When the face-centered cubic Pt (001) surface (17.6 Å thin film) is calculated with DFT (PBEsol), the specific surface energy is 2.3 J/m2. Experiment gives Pt (Fm-3m) a mean surface energy of 2.28 J/m² (at the melting point).